- tetragonal ordered Mg0.5Zn0.5Au (space group I-4m2): r²SCAN V_zz(Mg) 0.73 ×10²¹ V/m², EFG asymmetry (Mg) 0.00, abs(C_Q) for Mg 3.51 MHz, Mg NQR frequency ν_NQR (highest line) 1.05 MHz, V_zz(Zn) 0.65 ×10²¹ V/m², EFG asymmetry (Zn) 0.00
- KScCu2P2 (space group P-3m1): r²SCAN V_zz(P) -1.35 ×10²¹ V/m², EFG asymmetry (P) 0.00
- C15 ZrNi2: r²SCAN V_zz(Zr) 0.00 ×10²¹ V/m², V_zz(Ni) -2.06 ×10²¹ V/m², EFG asymmetry (Ni) 0.00, abs(C_Q) for Ni 8.07 MHz, Ni NQR frequency ν_NQR (highest line) 4.03 MHz
- monoclinic Ba2SrLaO4 (space group P2/m): r²SCAN V_zz(Sr) 4.52 ×10²¹ V/m², EFG asymmetry (Sr) 0.30, abs(C_Q) for Sr 33.3 MHz, Sr NQR frequency ν_NQR (highest line) 5.51 MHz, V_zz(La) 9.38 ×10²¹ V/m², EFG asymmetry (La) 0.04
- monoclinic SrBSe3 (space group P21/c): r2SCAN+rVV10 V_zz(Sr) 3.82 ×10²¹ V/m², EFG asymmetry (Sr) 0.42, abs(C_Q) for Sr 28.2 MHz, Sr NQR frequency ν_NQR (highest line) 4.62 MHz, V_zz(B) 2.22 ×10²¹ V/m², EFG asymmetry (B) 0.44
- DyGa3 (space group Pm-3m): r²SCAN V_zz(Dy) 0.00 ×10²¹ V/m², V_zz(Ga) 7.44 ×10²¹ V/m², EFG asymmetry (Ga) 0.00, abs(C_Q) for Ga 30.8 MHz, Ga NQR frequency ν_NQR (highest line) 15.4 MHz
- trigonal Ta3TeI4Cl3 (space group P3m1): r2SCAN+rVV10 V_zz(Cl) -6.14 ×10²¹ V/m², EFG asymmetry (Cl) 0.18, abs(C_Q) for Cl 12.1 MHz, Cl NQR frequency ν_NQR (highest line) 6.10 MHz
- PaHTeBr (space group R3m): r2SCAN+rVV10 V_zz(Br) 1.42 ×10²¹ V/m², EFG asymmetry (Br) 0.00, abs(C_Q) for Br 10.6 MHz, Br NQR frequency ν_NQR (highest line) 5.29 MHz